Computed values

formula & theory & remark & result \\
\hline
R3m GeTe(11-20) on P63/mmc BN(0001) & r2SCAN+rVV10 & - & work of separation 0.285 J/m²; shortest distance across 3.52 Å; interface dipole 0.208 eV \\
InAs1−xSbx (x = 0.3125)/GaAs1−xSbx (x = 0.9375), pseudomorphic on GaAs0.0625Sb0.9375(001) & HSE06 + SOC & a layer has next to no gap & electron barrier from the first layer into the second 0.735 eV; hole barrier from the first layer into the second -0.174 eV; calculated first layer's gap 0.000308 eV; calculated second layer's gap 0.561 eV \\
tetragonal BiOBr (001) deposited on cubic PbTiO3 (100), coincidence cell 2 & r2SCAN+rVV10 with HSE06 band edges & - & valence offset (film less substrate) -1.59 eV; conduction offset (film less substrate) -1.50 eV \\
F-43m ZnS(110) on P3221 SiO2(10-10) & r2SCAN+rVV10 & - & shortest distance across 1.88 Å \\